monoclinic BiNbSn2 (C2/m, monoclinic) / r2SCAN+rVV10 / density 8.94 g/cm³ / energy above competing phases 131 meV/atom / cohesive energy 4.05 eV/atom / states at Fermi level 0.53 per eV per atom
orthorhombic O2PbTi (Cmcm, orthorhombic), spin-unpolarized / r2SCAN+U+rVV10 / density 7.18 g/cm³ / states at Fermi level 0.197 per eV per atom
TiF4 (I4/mmm) / r2SCAN+U+rVV10 / density 3.49 g/cm³ [experiment: TiF4 (Pnma): density = 2.798 g/cm³ (293.7 K)]
Pt3In2As4 (Pca21), no spin / r2SCAN+rVV10 / density 10.80 g/cm³ / cohesive energy 4.49 eV/atom / states at Fermi level 0.234 per eV per atom
orthorhombic Ag2BGaO4 (Cmc21, orthorhombic) / r2SCAN meta-GGA / density 6.65 g/cm³ / cohesive energy 4.74 eV/atom
orthorhombic Cr4Si3 (I222, orthorhombic) / r2SCAN meta-GGA / density 5.36 g/cm³ / energy above competing phases 105 meV/atom / cohesive energy 4.11 eV/atom / states at Fermi level 0.56 per eV per atom
orthorhombic Co3Cu5 (Pmmm, orthorhombic) / r2SCAN meta-GGA / density 9.14 g/cm³ / energy above competing phases 72 meV/atom / cohesive energy 4.13 eV/atom / states at Fermi level 0.49 per eV per atom
D019 Co3Pt (P63/mmc, hexagonal) / r2SCAN meta-GGA / density 12.88 g/cm³ / energy above competing phases -49 meV/atom / cohesive energy 5.08 eV/atom / states at Fermi level 0.49 per eV per atom
orthorhombic Al2Fe3Si4 (Cmcm, orthorhombic) / r2SCAN meta-GGA / density 5.06 g/cm³ / energy above competing phases 26 meV/atom / cohesive energy 4.68 eV/atom / states at Fermi level 0.17 per eV per atom
spinel nickel cobalt sulfide / r2SCAN meta-GGA / density 5.04 g/cm³ / energy above competing phases -2 meV/atom / cohesive energy 4.24 eV/atom / states at Fermi level 0.42 per eV per atom
monoclinic BiNbO3 (P21, monoclinic) / r2SCAN+rVV10 / density 7.34 g/cm³ / energy above competing phases 43 meV/atom / cohesive energy 5.84 eV/atom / states at Fermi level 0.06 per eV per atom
VAl3C3 (R3m) / DFT (PBEsol) / density 3.49 g/cm³ / energy above competing phases 273 meV/atom / states at Fermi level 0.52 per eV per atom
V4MnFe2 (P4/mmm) / r2SCAN meta-GGA / density 6.86 g/cm³ / energy above competing phases 28 meV/atom / cohesive energy 4.57 eV/atom / states at Fermi level 0.64 per eV per atom
hexagonal Co3S8Zn (P63/mmc, hexagonal) / r2SCAN meta-GGA / density 4.24 g/cm³ / energy above competing phases 159 meV/atom / cohesive energy 3.62 eV/atom / states at Fermi level 0.27 per eV per atom
trigonal FeGaZn (P-3m1, trigonal) / r2SCAN meta-GGA / density 7.86 g/cm³ / energy above competing phases 133 meV/atom / cohesive energy 2.94 eV/atom / states at Fermi level 0.34 per eV per atom
orthorhombic dicobalt phosphide / DFT (PBEsol) / density 8.06 g/cm³ / states at Fermi level 1.00 per eV per atom [experiment: density = 7.55 g/cm³ (theoretical density)]